Simulation summary

* corundum (Al2O3), Ge-vacancy pair (Ge_{Al}–v_{Al}), charge -1, spin 1/2, about C1 symmetry, nucleus: Al with 6 O at 1.86 to 1.94 Å, 1.89 Å from the atom with the most spin: HSE06 hybrid DFT (remark: the isotropic part lacks core polarization) ²⁷Al principal hyperfine constant Aii (smallest in magnitude) -17.2 MHz, intermediate-magnitude principal value of the ²⁷Al hyperfine tensor -20.4 MHz, aluminum-27 A-tensor principal value with the largest magnitude -20.7 MHz
* 2H-AlN, C at an interstitial site (C_{i}), charge 0, spin 1, about Cs symmetry, nucleus: Al with 3 N at 1.86 to 1.87 Å and 1 C at 1.91 Å, 1.91 Å from the atom with the most spin, mean of 2 alike: HSE06 hybrid DFT (remark: the ground state is unsure; the isotropic part lacks core polarization) ²⁷Al principal hyperfine constant Aii (smallest in magnitude) 68.7 MHz, intermediate-magnitude principal value of the ²⁷Al hyperfine tensor 69.7 MHz, aluminum-27 A-tensor principal value with the largest magnitude 93.5 MHz